Simulation summary

Cu2Sc (I4/mmm), (001) plane strained biaxially by +1.6% | PET-MAD-S 1.6 (machine-learned potential) | volume 15.2 A^3/atom